Simulation summary

- Ag1 In1 Y4 (P4/mmm): MACE-MPA-0 (machine-learned potential) bulk modulus B0 50 GPa
- BiSb3Se4Te2 (Cm): rVV10 (remark: without LO-TO splitting) maximum zone-center phonon frequency (no LO-TO splitting) 171 cm^-1
- BaSr5SSe3Te2 (Cm): DFT (r2SCAN) calculated lowest direct band-gap energy E_dir 2.347 eV
- InAu2Al (P4/mmm): MACE-MPA-0 (machine-learned potential) (remark: doubtful: it relaxed to a cell whose proportions differ from the given one's by over 8%) second-order elastic constant C11 92.74 GPa, second-order elastic constant C12 80.55 GPa, second-order elastic constant C13 83.45 GPa, second-order elastic constant C33 98.49 GPa, second-order elastic constant C44 0.05 GPa
- Au1 Pt2 Zn1 (I-4m2): hybrid DFT (HSE06) (remark: doubtful: differences from other cells or methods may come from unequal k-meshes, smearings or other settings; without LO-TO splitting) maximum zone-center phonon frequency (no LO-TO splitting) 175 cm^-1
- Ca2 La1 Zn3 (P4/mmm): SCAN+rVV10 (remark: doubtful: it includes the strain energy of another functional's geometry) heat of formation -0.28 eV/atom
- Al6 As1 Sb5 (P3m1): DFT-LDA electron effective mass 0.12 m0
- Ca1 Mg7 O8 (P3m1): DFT (r2SCAN) (remark: without LO-TO splitting) maximum zone-center phonon frequency (no LO-TO splitting) 590 cm^-1
- Nb3 Ti1 (Fm-3m): DFT (PBEsol) second-order elastic constant C44 14.46 GPa, Hill-averaged Poisson ratio 0.438, longitudinal wave velocity of the polycrystalline aggregate 4.928 km s⁻¹, polycrystalline shear wave velocity 1.642 km s⁻¹, Debye temperature ΘD from the average sound velocity 215.7 K; vs experiment: Ti0.25Nb0.75 (alloy, Im-3m): Debye temperature 254 K (calorimetric, low-temperature specific heat)
- Ag1 Be1 Na1 Se4 Si1 (I-4): DFT (PBEsol) Debye temperature ΘD from the average sound velocity 199.9 K
- Ba2InO3F (P4/nmm): DFT (r2SCAN) heat of formation -2.81 eV/atom
- TiPtCu2 (I4/mmm): PBEsol+SOC density of states N(E) averaged over approximately EF ± 0.2 eV 0.672 states/eV per atom, average band velocity magnitude at EF 3.031 10⁵ m/s
- PdIn (P63/mmc), on the lattice of AuIn: DFT (PBEsol) calculated VBM–CBM gap 0.00 eV; vs experiment: unstrained PdIn (B2, Pm-3m): band gap 0 eV (a metal, no gap)
- Al2 P1 Sb1 (P3m1): DFT (PBEsol) frequency of the lowest Γ-point optical mode (negative values denote imaginary frequencies) 62.40 cm^-1, average κL at room temperature 27.18 W m⁻¹ K⁻¹, phonon thermal conductivity perpendicular to the c-axis at room temperature 30.78 W m⁻¹ K⁻¹, phonon thermal conductivity along the c-axis at room temperature 19.98 W m⁻¹ K⁻¹, isotopically pure lattice thermal conductivity κ_pure at room temperature, averaged over x, y and z 27.61 W m⁻¹ K⁻¹
- B33 ZrPd: vdW-DF2 density of states N(E) averaged over approximately EF ± 0.2 eV 0.804 states/eV per atom, average band velocity magnitude at EF 2.773 10⁵ m/s
- Au1 C1 V2 (R-3m): DFT (r2SCAN) density of states N(E) averaged over approximately EF ± 0.2 eV 0.595 states/eV per atom, average band velocity magnitude at EF 3.495 10⁵ m/s, ħω_p (directional average) 4.345 eV, in-plane Drude plasma frequency 4.715 eV, Drude plasma frequency for light polarized along c 3.486 eV, directionally averaged resistivity–mean free path product 11.18 10⁻¹⁶ Ω m²